DFT results

La4PdO8 (space group Cmmm)
functional: HSE
calculated direct band gap: 3.029 eV

6H-Ba4Ta2O9 (space group P63/m), -1.2% [1-100] uniaxial strain
functional: r²SCAN
calculated direct band gap: 4.566 eV

F (space group Cmce)
functional: HSE06+D3
calculated direct band gap: 6.549 eV

BaSnHf2O6 (space group Fm-3m)
functional: GGA-PBEsol
calculated direct band gap: 2.813 eV

Mg6NAsBi2 (space group Fm-3m)
functional: ωB97X
calculated direct band gap: 4.109 eV

Al3BNP3 (space group Cm), +2% (010) biaxial strain, out-of-plane dimension fixed
functional: revM06
calculated direct band gap: 2.173 eV
optical transition energy (median): 7.221 eV

Sn (space group Cmcm)
functional: HSE
calculated direct band gap: 0.464 eV
measured: Sn (α (gray tin), Fd-3m): band gap 0.0 eV (zero-gap)

Ba2PbTe3 (space group P-3m1), -1% biaxial strain in the (0001) plane
functional: PBE0-1/3
calculated direct band gap: 3.459 eV

InAlPAs (space group P3m1)
functional: GGA-PBEsol
calculated direct band gap: 0.801 eV

K2LiAg3V2O8 (space group P-4), under biaxial strain of +2% in the (001) plane
functional: HSE
calculated direct band gap: 3.041 eV

CaSiP2O8 (space group C2/c), -3.6% [001] uniaxial strain
functional: RS-DDH
calculated direct band gap: 9.628 eV

β-Al2TiO5 (space group Cmcm), +2% uniaxial strain along [001]
functional: HSE
calculated direct band gap: 5.009 eV

Sc6S2OSe6 (space group Imm2)
functional: HSE
calculated direct band gap: 3.384 eV

CdAlBr5 (space group Immm)
functional: HSE
calculated direct band gap: 1.346 eV

Na2MgSnS4 (space group I-42m)
functional: GGA-PBEsol
calculated direct band gap: 2.363 eV

Sn2PtSe6 (space group P-3m1), lattice parameters set to Sn2PtS6 values
functional: HSE
calculated direct band gap: 1.548 eV

C5H5Br2N (space group Pca21)
functional: vdW-DF-C09
remark: doubtful: it relaxed to a cell whose proportions differ from the given one's by over 8%
calculated direct band gap: 2.162 eV

Cd3ZnS2Te2 (space group R3m), under biaxial strain of +1% in the (0001) plane
functional: HISS+SOC
calculated direct band gap: 1.014 eV

OsO2F4 (space group P61), under biaxial strain of +0.5% in the (0001) plane
functional: r2SCAN+D3(BJ)
calculated direct band gap: 2.422 eV

Sn3PbO8 (space group Immm), lattice parameters set to Mo3PbO8 values
functional: r²SCAN
calculated direct band gap: 0.838 eV

In2GaBNP3 (space group P1), under biaxial strain of +2% in the (010) plane
functional: GW (G₀W₀@r2SCAN)
calculated direct band gap: 0.671 eV

KYIn2Cl6 (space group R3), shear strain of +4.5% between the [1-100] and [0001] directions
functional: DD-RSH-CAM
calculated direct band gap: 5.901 eV

Ba2SrWO6 (space group C2/m), under biaxial strain of +2.25% in the (010) plane
functional: HSE
calculated direct band gap: 4.398 eV
strain energy: 8.646 meV atom⁻¹
direction-averaged in-plane stress σ_ip (positive for tension): 3.913 GPa

stannite Cu2CdSnS4 (space group I-42m), -0.5% uniaxial strain along [100]
functional: r2SCANh
calculated direct band gap: 1.047 eV
measured: unstrained Cu2CdSnS4 (tetragonal, I-42m): band gap 1.4 eV

CsK2InBr4 (space group I4/mmm), at 1 GPa
functional: GLLB-SC
calculated direct band gap: 4.181 eV

Cd6MgZnS6Se2 (space group Fmm2), under biaxial strain of +3.6% in the (010) plane
functional: HSE
calculated direct band gap: 1.753 eV

C10H14O4Pt (space group P-1)
functional: r2SCAN+D3(BJ)
calculated direct band gap: 2.729 eV

phenanthrene (C14H10), at 3 GPa
functional: r2SCAN+D3(BJ)
calculated direct band gap: 2.711 eV

TeAsI (space group C2/m)
functional: sX-LDA
calculated direct band gap: 1.096 eV
energy relative to the P3m1 phase: -0.65 meV atom⁻¹

C7H10N2O2 (space group P-1), at 2 GPa
functional: DD-r2SCANH
calculated direct band gap: 7.746 eV

akimotoite (MgSiO3)
functional: DD-RSH-CAM
calculated direct band gap: 10.35 eV
measured: MgSiO3 (enstatite, Pbca): band gap 8.8 eV (300 K, normal-incidence specular reflectance)

anti-K2NiF4-type K4OBr2, under uniaxial strain of +3% in the [110] direction, other dimensions fixed
functional: vdW-DF-cx
calculated direct band gap: 1.135 eV